[DFT-LDA] Pb₂In₂O₅ (P4/mmm): lowest q = 0 optical phonon frequency ν_opt (minus sign if imaginary) = -178.3 cm-1
[DFT (PBEsol)] BaMgAg (I4/mmm): C33 = 28.32 GPa, C44 = 14.27 GPa, polarization-averaged intraband plasma energy = 3.780 eV, free-carrier plasma energy in the ab plane = 4.297 eV, c-axis unscreened plasma energy = 2.437 eV, direction-averaged resistivity scaling figure of merit (ρ_0λ) = 19.95 10⁻¹⁶ Ω m²